Ta diffusion along the coincidence interface of Rh(111) with Ti-terminated TiN(111), matched at 16:13 surface cells, rotated by 13.9°, TiN strained by -0.4% and -0.4% / DFT-PBEsol (remark: the same calculation in r2SCAN missed its lab check; an idealized interface) / energy of the substitutional Ta above the most stable state of Ta there: 0.00 eV